Calculated properties

formula & symmetry & case & theory & remark & result \\
\hline
free-standing h-BN monolayer with an Cu adatom & - & - & rev-vdW-DF2 & the conduction band edge is a weakly bound state; such values missed their lab check & Ec − ε(+/0) 3.96 eV; Ec − ε(0/-) 0.88 eV \\
trigonal SiO2 (silica) & #152 & low-quartz structure, shear plane (01-11), shear direction [-12-1-3], all other stresses zero & HSE06 on r²SCAN geometries & the indices depend on the axes' setting, which may be turned 180° about c from the usual one; on a coarse k-mesh that may miss the band edges & Eg at the highest stress reached with r2SCAN 6.10 eV \\
alpha-alumina & - & Au interstitial defect, total spin moment of 0 μB in the +3 charge state and 1 μB in the +2 charge state, with a metastable structure in the +2 charge state & r²SCAN & the same atoms are lower as another defect; such energies were too low in their lab check & vertical PL energy, conduction band electron captured by the defect at q = +3 4.64 eV; vertical photoionisation energy for electron release from charge state +2 6.78 eV; vertical transition energy for radiative hole capture, initial charge state +2 0.37 eV; vertical optical ionization energy, hole to the valence band, initial charge state +3 2.51 eV \\
amorphous InGaZnO4 quenched at 3 K/ps & - & Zn atom (with a share of the trapped electrons; neighbours O at 1.97, 2.03 and 2.18 Å; nearest metal Ga at 2.44 Å; 1.89 Å from the defect) at an O vacancy holding one H (charge -1; as H on metal; the missing O was bonded to 1 In, 1 Ga and 2 Zn; nearest metals Ga at 1.7 Å, Zn at 1.9 Å, In at 2.4 Å, Zn at 2.5 Å and Ga at 3.5 Å) & r²SCAN & such values missed their lab check; a learned potential made the glass; it may ionize in a larger cell; metals trap two of the electrons, and in HSE06 such forms are almost never as stable as charge +1; the sign means little, as η is near 1 & ⁶⁷Zn NMR quadrupolar coupling parameter C_Q -17.1 MHz; quadrupole asymmetry parameter η 0.95 \\